Calculated properties

HSE06 on r²SCAN+rVV10 geometries predicts that tetragonal (P42/nmc) ZrO2 (clamped to the polar phase's (101) plane at -2% biaxial strain, in its own lowest orientation) (remark: the same calculation in r2SCAN+rVV10 missed its lab check) has an energy relative to the polar Pca21 film of 28.0 meV per formula unit.
r²SCAN+rVV10 gives Sr/Sn co-substituted wurtzite GaN with cation-site fractions of 16.7% Sr and 16.7% Sn (zero pressure, one Ga32Sr8Sn8N48 SQS) (remark: not checked against measurements) a lattice constant a of 3.360 Å and a lattice constant c of 5.420 Å.
PBEsol on rescaled r²SCAN geometries gives I trapped at a vacancy of Al in OsAl (Pm-3m) (I next to 8 Os and 6 Al, including the vacancy's formation, I taken from HI with release of H2, removed Al referred to the pure element) (remark: not checked against measurements) a solution energy (without zero-point energy) of 4.15 eV and a solution energy (with zero-point energy from r2SCAN) of 4.18 eV.
B3LYP-D4/C-PCM gives the first intermediate in the aqueous cleavage of the Ge-O bond of Ge(OH)F2-OSiH3 (a cluster model of SiGe's oxide) by HF2⁻ (3 further explicit waters, etchant at 1 mol/L, associative path; at this point: adduct) a Ge-O distance (bond to the leaving group) of 1.800 Å.
r²SCAN+rVV10 predicts that bare Rh(111) following bromine adsorption, 12.1 × 10¹⁴ cm⁻² Br added (surface area of 0.75 nm² per cell) (remark: a rebuilt layer, which a real surface needn't reach; r2SCAN+rVV10's magnetism here may be an artefact) has a mean Bader charge before the modification (lifted surface Rh bonded to 5 Br of the added atoms) of -0.05 e and a mean Bader charge after the modification (lifted surface Rh bonded to 5 Br of the added atoms) of 0.68 e.
r2SCAN gives interstitial Pd in Ta (P42/mnm) (remark: not checked against measurements) a solution energy (against bulk Pd) of 2.51 eV.
r²SCAN+rVV10 gives the reaction Si-O + H2 → Si-H + H-O of one molecule with one Si-O bond in SiO2 (amorphous, low density) (in the product for a single 1.64 Å bond picked because its product lies low, with 4 O on the attacked Si and 2 Si on the leaving O at 134° to the bond) (remark: the glass is a bond-switching model) a Bader charge of the attacked Si of 3.12 e, a Bader charge of the leaving O of -1.46 e, a Bader charge of the molecule's attacking H of -0.64 e and a Bader charge of the transferred H of 0.65 e.
PBEsol on r²SCAN geometries predicts that an Ir substitutional on Nb (Ir_Nb) in Nb1 Si2 (P6222) (remark: not checked against measurements) has a solution energy (against bulk Ir and bulk Nb) of 1.19 eV.
r²SCAN+rVV10 predicts that non-polar orthorhombic (Pbcn) HfO2 with Sr on 6.25% of the cation sites and compensating vacancies on 3.12% of the O sites, with the dopants filling adjacent cation planes in turn, normal to the polar phase's c axis (unstrained Hf30Sr2O62 supercell) (remark: not checked against measurements) has an energy relative to the polar Pca21 phase of 85.2 meV per formula unit.
DD-RSH-CAM predicts that Co on Zn's site in MgZnO2 (Pmc21) (an ordered alloy) (remark: a further charge may be stable; this method missed its lab check) has a lowest stable charge of 0.00 e.
rev-vdW-DF2 gives MoF6 adsorbed on bare TiN(111), ending in Ti (coverage 1.08 per nm², intact) (remark: at best metastable, as a reacted form is lower in r2SCAN+rVV10) a shortest bond from adsorbate F to surface Ti of 1.95 Å.
r2SCAN gives P on Si's site next to interstitial H in ZrSiO4 (I41/amd) (charge -2, atom: P with 1 H at 1.38 Å, 3 O at 1.66 to 1.81 Å and 1 Si at 2.48 Å, part of the defect) a Bader charge of P (ground state) of 2.12 e.
harmonic transition-state theory on optB88-vdW//rev-vdW-DF2 gives the reaction AlH(CH3)2* → Al(CH3)2* + H* on Al-terminated RuAl(100) precovered with 1.9 dmbd per nm² (1.61 nm² cell, dmbd: 2,3-dimethylbutadiene) (remark: the same calculation in rev-vdW-DF2 missed its lab check on clean surfaces' barriers) a log10 of the forward rate constant in s⁻¹ (200 °C) of -0.1, a log10 of the forward rate constant in s⁻¹ (300 °C) of 2.3, a log10 of the forward rate constant in s⁻¹ (400 °C) of 4.0 and a log10 of the reaction probability per collision from the gas (300 °C, if the layer doesn't block it) of -1.5.
rev-vdW-DF2 gives solid Rh2(C11H19N2)4 (C11H19N2 has SMILES CC(C)(C)c1cc(C(C)(C)C)[n-]n1) (molecular crystal, sp. gr. C2/c, Z(primitive) = 2) (remark: this method missed its lab check on differences between like compounds; melting and decomposition are ignored; this method overstates metal-organics' vapor pressures, on average over tenfold; this functional's sublimation energies depend on the pseudopotentials) a log10 of the vapor pressure in Pa (25 °C) of -13.5, a log10 of the vapor pressure in Pa (275 °C) of 0.8, a log10 of the vapor pressure in Pa (325 °C) of 2.2, a log10 of the vapor pressure in Pa (375 °C) of 3.4 and a sublimation temperature at a vapor pressure of 1 Torr of 595 K.
r²SCAN+rVV10 predicts that the band of the antisymmetric Si-O stretch of O bonded to two Al and Si (mixed with the rock of CH3 bonded to Si; one mode per cell) at the reacting site after the step O-H* + O-SiMe2(NMe2)* → (O)2SiMe2* + HNMe2 (earlier: SiMe2(NMe2)2 binds at O-H and loses NMe2 as HNMe2) on hydroxylated α-Al2O3(0001) slab bearing 15.3 bridging OH per square nanometer of surface (in-plane cell area of 1.4 nm²) (remark: such values missed their lab check in r2SCAN+rVV10; the product may have lower forms) has a harmonic wavenumber of 893 cm-1 and a harmonic wavenumber with D in place of H of 873 cm-1.
RPBE on r²SCAN+rVV10 geometries gives Re adatom on a free-standing 1H-WSe2 monolayer with a nearest-neighbour Se divacancy in the top layer (remark: the same calculation in r2SCAN+rVV10 missed its lab check) a binding energy (at its deepest site, against the free atom, positive if bound) of 4.08 eV, an energy relative to the free atom (at the transition state for passing through) of -2.46 eV, an energy relative to an adatom on the pristine sheet (at its deepest site) of -4.01 eV and an energy relative to an adatom on the pristine sheet (at the transition state for passing through) of -2.39 eV.
HSE06 predicts that Ti in an interstitial position (Ti_i) in cubic La2O3 (Ia-3) (remark: a lower state may be missing; less sure for a partly filled d or f shell; r2SCAN misplaces the host's 4f levels; the host's gap may be too narrow; this method missed its lab check) has a transition level above valence band (+4/+3) of 3.06 eV, a transition level below conduction band (+4/+3) of 1.88 eV, a transition level above valence band (+3/+2) of 3.54 eV, a transition level below conduction band (+3/+2) of 1.40 eV, a transition level above valence band (+2/+1) of 3.92 eV and a transition level below conduction band (+2/+1) of 1.02 eV.
DD-PBE0 gives diffusion of the O self-interstitial in bulk monoclinic HfO2 (charge -2) (remark: the same calculation in r2SCAN missed its lab check; no finite-size charge correction) a migration barrier of 0.24 eV.
r²SCAN on r²SCAN+rVV10 geometries gives a surface Zn atom (bonded to 3 O, and to N of the adsorbate; 1.1 Å below the adsorbate-free surface's top heavy atom) beside the adsorbed product of the step O-Sn(NMe2)3* + H2O → O-Sn(NMe2)2(OH)* + HNMe2 (earlier: Sn(NMe2)4 binds at O-H and loses NMe2 as HNMe2) on hydroxyl-terminated wurtzite ZnO(0001) with bridging OH at a surface density of 5.6 nm⁻² (areal coverage of 0.92 per square nanometer) (remark: the slab has an unscreened polarization field; the product may have lower forms) a Bader charge of Zn (ground state) of 1.24 e and a Bader charge of Zn (with the core hole, counting its charge) of 1.80 e.
HSE06-D3(BJ)//r²SCAN+rVV10 with a ωB97M-V cluster correction predicts that the etch step (*Ge)2Ge(OH)2 + H2O(g) + NH3(g) → (*Ge)Ge(OH)3 + *GeH + NH3(g) (H2O breaking the Ge-Ge back bond, with NH3 as the proton's relay; once the site has reacted with 1 H2O) on germanium (100) surface in the 2×1 reconstruction with one hydrogen atom at each end of every dimer (simulation cell of 1.28 nm²) (remark: r2SCAN+rVV10 missed its lab check on barriers; a barrierless path may exist; a higher saddle may lie on the way; the saddle covers only a later part of the step) has an activation barrier (from the adsorbed state) of 1.78 eV and a transition-state energy (relative to the separated reactants) of 0.83 eV.
r2SCAN gives an unsupported Ø 0.45 nm nanowire with [100] axial orientation, made of Si2 Ti1 (Cmcm) (modeled as a periodic TiSi3 cell of 4 atoms) (remark: partly reconstructed from the ideal cut; magnetic here, unlike the bulk, perhaps spuriously) a mean change in bond length on relaxing from the ideal cut of 0.1 % and a largest distance between nuclei across the wire of 3.3 Å.
HSE06 predicts that C substituting for N near the interface of Al2O3 on GaN(0001) (interface 2 (Al2O3 on N-polar GaN(000-1)), 6.1 Å into the GaN) (remark: one site in one model; shallow levels aren't counted) has a stable charge with the Fermi level at the VBM of GaN of 1 e and a stable charge with the Fermi level at the CBM of GaN of -1 e.
r2SCAN predicts that Al on Si's site next to F on O's site in Si2N2O (Cmc21) (charge 0, C1 symmetry, atom: the defect's F, with 1 Si and 1 Al as neighbours) has a single-atom (Einstein) wavenumber (stiffest axis, with all other atoms held) of 576 cm-1, a single-atom (Einstein) wavenumber (middle axis, with all other atoms held) of 279 cm-1 and a single-atom (Einstein) wavenumber (softest axis, with all other atoms held) of 219 cm-1.
r²SCAN ΔSCF on r²SCAN+rVV10 geometries gives a surface Ta atom (bonded to 5 N, and to Mo of the adsorbate; 0.5 Å below the adsorbate-free surface's top heavy atom) beside the adsorbed product of the step MoO2Cl2 → MoO2Cl* + Cl* on clean, distorted cubic TaN(100) surface (areal coverage of 0.65 per square nanometer) (remark: its lab check passed, but had no case like this; the thin slab distorts; the surface is metastable, as it has a lower form; the program warned about the relaxation's electronic state; the slab is probably too thin, so it may be 0.4 eV off; the product may have lower forms) a core-level Ta 4f7/2 binding-energy shift (relative to the substrate's own line) of -0.53 eV, an initial-state part of the Ta 4f7/2 shift (relative to the substrate's own line) of -0.73 eV and a final-state (screening) part of the Ta 4f7/2 shift (relative to the substrate's own line) of 0.20 eV.
HSE06 predicts that a pair made of a S substitutional on O and a Fe substitutional on Ga (S_O–Fe_Ga) in β-Ga2O3 (C2/m) (charge +2, spin 5/2, on the O site with 3 Ga at a mean 1.91 Å and the Ga site with 6 O at a mean 2.00 Å, about C1 symmetry, nucleus: Ga with 4 O at 1.84 to 1.86 Å, 3.37 Å from the atom with the most spin) has a net spin on the atom (in its Voronoi cell) of 0.007 electrons, a net s spin on the atom (in its PAW sphere) of 0.002 electrons, a net p spin on the atom (in its PAW sphere) of 0.004 electrons and a net d spin on the atom (in its PAW sphere) of 0.002 electrons.
G0W0@ωB97X-D3(BJ)//ωB97X-D3(BJ) predicts that gaseous GeMe2(OMe)2 (name: dimethoxydimethylgermane) has a binding energy of occupied level 7 (counted from the highest, with levels of like energy grouped) of 14.8 eV, a binding energy of occupied level 8 (counted from the highest, with levels of like energy grouped) of 15.1 eV, a binding energy of occupied level 9 (counted from the highest, with levels of like energy grouped) of 15.2 eV, a binding energy of occupied level 10 (counted from the highest, with levels of like energy grouped) of 15.6 eV, a binding energy of occupied level 11 (counted from the highest, with levels of like energy grouped) of 15.8 eV and a binding energy of occupied level 12 (counted from the highest, with levels of like energy grouped) of 17.5 eV.
rev-vdW-DF2 gives solid La(C13H28N3)3 (C13H28N3 has SMILES CC(C)N=C([N-]C(C)C)N(C(C)C)C(C)C) (molecular solid in P21/c, primitive cell of 4 formula units, assumed to pack like the corresponding cerium compound) a mean La-N bond length of 2.531 Å, a shortest intermolecular H-H contact of 2.08 Å, a shortest intermolecular C-H contact of 2.78 Å and a shortest intermolecular C-C contact of 3.46 Å.
HSE06 on r²SCAN geometries gives interstitial Ag in amorphous HfSiO4 (net charge +2, Fermi energy at midgap, cell average over ground-state sites) (remark: not checked against measurements; a learned potential made the glass) a solution energy (against a free Ag atom) of 0.44 eV.
ωB97X-D3(BJ) gives the transition state of the gas-phase ligand exchange MoO2(acac)2 + SiH2I2 → MoO2(acac)I + SiH2IOC(CH3)(CHC(CH3)(O)) (singlet path; acac: acetylacetonate) a Si-O distance (forming bond) of 1.74 Å and a Si-O Mayer bond order (forming bond) of 0.81.
TASK on r²SCAN geometries gives P-4m2 Si3Ge with 7.5×10²⁰ Zn atoms/cm³ occupying 2.08% of the Si positions (ordered alloy host, neutral dopants in a periodic supercell, site with 2 Si and 2 Ge neighbors, lattice fixed at undoped r2SCAN values, C_2v site, without spin-orbit coupling) (remark: not checked against measurements; another form is close in energy, and other methods may prefer it) an energy of the conduction valley at 0.33 of the way from Γ to Z relative to the band edge (undoped host) of 0.254 eV and a change on doping in the energy of the conduction valley at 0.33 of the way from Γ to Z relative to the band edge of 0.007 eV.
r²SCAN with HSE06 band edges gives Ni in an interstitial position (Ni_i) in rhombohedral BaTiO3 (R3m) (remark: a lower state may be missing; less sure for a partly filled d or f shell; the host's gap is unsure) a transition level above valence band (+4/+3) of 0.53 eV, a transition level below conduction band (+4/+3) of 3.43 eV, a transition level above valence band (+3/+2) of 1.01 eV, a transition level below conduction band (+3/+2) of 2.95 eV, a transition level above valence band (+2/+1) of 2.84 eV and a transition level below conduction band (+2/+1) of 1.12 eV.
HSE06 gives As on Si's site next to S on Si's site in diamond cubic Si (Fd-3m) (charge 0, spin 1/2, about Cs symmetry, nucleus: Si with 4 Si at 2.35 to 2.37 Å, 3.75 Å from the atom with the most spin, mean of 2 alike) (remark: the cell is far too small for this state) a net spin on the atom (in its Voronoi cell) of 0.015 electrons, a net s spin on the atom (in its PAW sphere) of 0.002 electrons, a net p spin on the atom (in its PAW sphere) of 0.001 electrons and a net d spin on the atom (in its PAW sphere) of 0.001 electrons.